Computed values

Task: estimate the TASK result for a V_Na^× center (site 3 of 3) in LuNa3Cl6 (R3, rhombohedral) (30-atom cell).
Answer: total spin magnetic moment of the cell 1 Bohr magnetons and maximum atom-resolved spin moment 0.126 Bohr magnetons

Task: estimate the HSE06+D3(BJ) result for an isolated sheet of SnTiSSe3 (Cm, monoclinic) (1 layer) (remark: doubtful: it includes the strain energy of another functional's geometry).
Answer: heat of formation -0.70 eV atom⁻¹

Q: What does GGA-PBEsol give for the (010) surface of BaIn2Ga (Amm2) (7.6 Å film)?
A: The surface energy per unit area is 0.56 J m-2.

Task: estimate the r²SCAN-L result for C15 Co2Ti (Fd-3m, cubic).
Answer: density of states within about 0.4 eV of the Fermi energy 1.360 states/eV per atom, spin polarization P close to the Fermi level -32.44 % and maximum atom-resolved spin moment 1.085 Bohr magnetons